DFT results

With r2SCAN, we obtain for BTO (space group P4mm) (tetragonal perovskite structure, in shear on (010) along [001], other stresses relaxed) (remark: in r2SCAN the structure is unstable, or nearly so, even before it's strained) a bond distance r_Ti–O (bond with the largest elongation, shear strain 10.5%) of 2.459 angstrom, a bond distance r_Ti–O (bond with the largest elongation, shear strain 12.2%) of 2.555 angstrom, a bond distance r_Ti–O (bond with the largest elongation, shear strain 14%) of 2.666 angstrom, a bond distance r_Ti–O (bond with the largest elongation, shear strain 14.8%) of 2.723 angstrom, a bond distance r_Ti–O (bond with the largest elongation, shear strain 15.8%) of 2.803 angstrom and a bond distance r_Ti–O (bond with the largest elongation, shear strain 17.5%) of 2.989 angstrom.